Simulation summary

Compound  Symmetry  Case  Functional  Calculated band gap E_g [eV]
rhombohedral Si₅CSn₄  R3m, No. 160  +0.5% isotropic strain within the (112̄0) plane  optPBE-vdW  0.00
tetragonal Zr-Pd-Au compound Zr₂PdAu₃  P4mm, No. 99  -  vdW-DF  0.00